r²SCAN+rVV10 run on a free-standing (0001) film of 8 cation layers cut from α (corundum, R-3c) Al2O3, indexed on a 4.8 × 4.8 × 13.0 Å cell, with 1 HF taken up on each face per 20 Å² cell (remark: the same calculation in HSE06 missed its lab check; sensitive to the arrangement of H; the k-mesh can miss a band edge) finished: ionisation energy from the bulk band edge (mean of both faces) = 9.75 eV
DFT-r2SCAN run on NbAl3 in I4/mmm, F trapped at a vacancy of Nb, F next to 2 Al (remark: rough, from a coarse k-mesh) finished: trace of the relaxation volume tensor = 2.3 Å^3
DFT-HSE06 run on wurtzite zinc monoxide, complex of N on the O site and an O vacancy (N_O–V_O), energetically preferred configuration in each charge state (remark: not checked against measurements) finished: ΔEf (q = -1, EF = E_VBM) at a hydrostatic volume change ΔV/V0 = -1.5% = -98 meV, ΔEf (q = -1, EF = E_VBM) at a hydrostatic volume change ΔV/V0 = +1.5% = 73 meV, change in defect formation energy at -2% biaxial strain in the (001) plane for charge state -1, with the Fermi level at the VBM = -205 meV, change in defect formation energy at +2% biaxial strain in the (001) plane for charge state -1, with the Fermi level at the VBM = 130 meV, change in defect formation energy at -1% strain under uniaxial stress along [100] for charge state -1, most favorable orientation, Fermi level at the VBM = -48 meV, change in defect formation energy at +1% strain under uniaxial stress along [100] for charge state -1, most favorable orientation, Fermi level at the VBM = 5 meV
r²SCAN+rVV10 run on a free-standing (010) film of 6 cation layers cut from monoclinic (P21/c) Hf0.5Zr0.5O2, Hf and Zr in alternate planes, bare (remark: not checked against measurements) finished: magnitude of the in-plane relative cation–anion displacement in the middle of the slab = 0.050 Å, abs. OOP polar displacement, cations vs. anions, film center = 0.006 Å
r²SCAN+rVV10 run on (110)-oriented germanium with hydrogen surface termination outside the reaction site, band of the umbrella of GeH3 bonded to Ge (one mode per cell) at the reacting site after the step GeH4(g) → GeH3* + H* (at two bonded surface atoms (bare Ge and bare Ge)), 1.4 nm² surface cell (remark: not checked against measurements; this method's intensities are noisy on Si and Ge, and weak ones by twofold or more; the product may have lower forms) finished: IR band intensity per simulation cell (electric field along the surface normal) = 89 km/mol
transition-state theory on r²SCAN+rVV10 run on clean Mo(110), (dimethylamino)dimethyl(octyl)silane adsorbed, surface cell area 1.54 nm², p = 10 Pa (remark: crowded by its periodic images) finished: log10 θeq of the intact molecule at 250 °C, neglecting reactions = 0.0
rev-vdW-DF2 run on CH₂OH(ads) → CHOH(ads) + H(ads) on Si-terminated RhSi(011) (MnP type, axes b < a < c) (remark: not checked against measurements) finished: ΔE_rxn (species adsorbed separately) = 0.37 eV
optB88-vdW//rev-vdW-DF2 run on dissociation of adsorbed CCN into C2* and N* on Si-terminated TaSi₂(10-12) (remark: the same calculation in rev-vdW-DF2 missed its lab check; the surface itself rearranges) finished: activation barrier relative to the adsorbed reactant = 1.17 eV
r²SCAN+rVV10 run on MFM capacitor at V = 0 (film: Pca21 Hf₀.₅Zr₀.₅O₂ (001), both electrodes: Pt (110)), tFE = 8 cation layers, ordered cations, fcc-Pt strained to the FE lattice, abrupt monodomain model, P vs. cubic fluorite, layer 1 at the interface P points away from (remark: not checked against measurements; the electrode is strained by up to 5.7%; an electrode reconstructed) finished: DOS at the Fermi level in cation layer 7 = 0.0030 per eV per cation, DOS at the Fermi level in cation layer 8 = 0.039 per eV per cation
HSE06 on r²SCAN geometries run on melt-quenched amorphous InGaZnO₄ (quench rate 270 K/ps), O atom (bonded to 2 In, 1 Ga and 1 Zn at 1.83 to 2.23 Å), pristine, quenched model 6 (remark: such values missed their lab check; a learned potential made the glass; the sign means little, as η is near 1) finished: oxygen-17 quadrupolar coupling C_Q = 3.07 MHz
r²SCAN-D4//ωB97X-D3(BJ) run on gaseous Ta(NEt2), name: (diethylamido)tantalum (remark: the singlet is spin-contaminated, so the true gap is probably about twice this) finished: S–T gap E_singlet − E_triplet (without ZPVE) = 0.28 eV
r²SCAN+rVV10 run on otherwise H-covered Si(110), reaction C2H2(g) → C2H2* (addition to dangling bonds; one C atom bonds to each site) at two top atoms that surface each other across a trough (bare Si and bare Si), 1.25 nm² cell (remark: not checked against measurements) finished: E_ads before reaction (negative = bound) = -0.15 eV, reaction energy with the separated reactants as the zero of energy, to the product = -3.00 eV